Computed values

## the reaction Mo(CH2CHCH2)Cp(CO)2* → Mo(CH2CHCH2)(CO)2* + (Cp)* on Mo(321) precovered with 1.8 (Cp) per nm², 1.67 nm² cell
r²SCAN+rVV10//rev-vdW-DF2 results
remark: the same calculation in rev-vdW-DF2 missed its lab check on clean surfaces' barriers; an adsorbate's ring lies on the surface, and has nearly left its metal; it may split as it lands; the barrier may be far too high, as the path may not begin at the reactant's lowest pose; a lower path, on which other bonds change too, may exist; only an estimate, as no saddle converged
forward barrier E_a,fwd, referenced to the adsorbed reactant: 5.22 eV

## (CH₃)₃CNH₂* dissociating to CH₃C(CH₂)(CH₃)NH₂* + H* on Ru(0001) at 1.9 chd/nm², 1.59 nm² cell, chd: 1,3-cyclohexadiene
optB88-vdW//rev-vdW-DF2 results
remark: the same calculation in rev-vdW-DF2 missed its lab check on clean surfaces' barriers
forward barrier E_a,fwd, referenced to the adsorbed reactant: 0.78 eV